F₅GaNa₂ in P4/mmm; GGA-PBEsol (remark: without LO-TO splitting); highest optical phonon frequency at Γ 616 cm-1
MnSe₄Zn₃ in P4̄3m; GGA-PBEsol; K_0 33 GPa
AlCuPtTi in F4̄3m; GGA-PBEsol (remark: doubtful); electron-phonon interaction constant lambda 0.483; electronic MFP λ_e (T = 300 K) 2.785 nm
Mg₃PbSe₆Zn₂ in Cm; WC; CBM effective mass 1.46 m₀
molybdenum trichloride in R3̄c; HSE; lowest Γ-point phonon frequency excluding acoustic modes (imaginary reported as negative) 111.9 cm-1
Co₃Fe₂Mn in P4/mmm; HISS (remark: without LO-TO splitting); highest optical phonon frequency at Γ 299 cm-1
B₂SrTe₄ in Cccm; r²SCAN; volume per atom 28.9 A^3/atom
CoNiGe4 in R-3m, at 2.5 GPa; GGA-PBEsol; DOS within ~0.2 eV of E_F 0.320 states/eV per atom
boron monoselenide in P3̄m1; DSH; calculated bandgap 3.00 eV
titanium aluminide in Pnma; HSE (remark: doubtful: it includes the strain energy of another functional's geometry); total energy with respect to the P4/mmm structure 26.22 meV per atom
Ag₂BaS₄Sn in I222, -3.6% uniaxial strain along [010], other dimensions held; r²SCAN (remark: without LO-TO splitting); highest optical phonon frequency at Γ 359 cm-1
CdSe in Fm-3m, +2% biaxial strain in the (001) plane; AM05; DOS within ~0.2 eV of E_F 0.292 states/eV per atom; average electron speed at the Fermi level 4.038 10⁵ m/s
ordered AlP₀.₂₅Sb₀.₇₅ in P4̄m2, on the lattice of Ga4PSb3; r²SCAN; calculated lowest direct bandgap 1.138 eV
FeMn₂Ni₄Pt₂ in Immm; PBEsol+DMFT (remark: not the ground state); max. long-lived d moment (PM state) 3.358 μB; max. d-shell μ_inst 3.569 μB
ordered Hf₁.₅Zr₀.₅Sn in P4̄m2, -1% biaxial strain in the (001) plane; PET-OMat-S (machine-learned potential); E(ε) − E(0) 1.067 meV per atom; mean in-plane stress (negative in compression) -0.640 GPa
ordered Mg₀.₂₅Cd₀.₇₅Se in P4̄3m; r²SCAN; volume per atom 28.2 A^3/atom
CCo₃Pd in Pm3̄m; r²SCAN; magnetic moment 1.12 μB/atom
AlKTe₂ in I4̄2d; r²SCAN; hole conductivity effective mass (directional harmonic mean) 0.563 m₀
magnesium hydride in Fm3̄m; PET-OMAD-S (machine-learned potential); formation enthalpy -0.13 eV/atom; vs observed: MgH2 (P42/mnm): formation enthalpy -74 kJ/mol, or -0.256 eV/atom (from hydrogen-saturated metal and H2 gas, van't Hoff plot)
AlMgZn in I4mm; HSE12s; calculated bandgap 0.00 eV
wurtzite gallium phosphide in P6₃mc; SCAN (remark: doubtful: it includes the strain energy of another functional's geometry); E − E_ZB 10.16 meV per atom
KLaTe₂ in R3m; PET-MAD-S 1.6 (machine-learned potential) (remark: without LO-TO splitting); highest optical phonon frequency at Γ 138 cm-1
BaO₈Sb₂Zr in P3̄m1; GGA-PBEsol; calculated lowest direct bandgap 2.519 eV
AuBa₂FO₂ in R3̄m; r²SCAN; formation enthalpy -2.55 eV/atom